Computed values

## tetragonal MgN₄Zr₃ in I4/mmm
HSE06 results
ΔEf: -1.7 eV per atom

## trigonal Au₂CaP₂Sr in P-3m1
PBEsol results
remark: without LO-TO splitting
maximum zone-center phonon frequency (no LO-TO splitting): 243 cm^-1